Calculated properties

r2SCAN+rVV10 run on amorphous germanium-antimony-selenium (31 at.% Ge, 14 at.% Sb and 55 at.% Se) (remark: a learned potential made the glass; its conductivities tend to be high) finished: minimum thermal conductivity κ_min at 300 K from the Cahill model = 0.32 W m-1 K-1, high-temperature k_min from the Cahill model = 0.32 W m-1 K-1, compressional wave velocity = 2.58 km/s, shear sound velocity = 1.42 km/s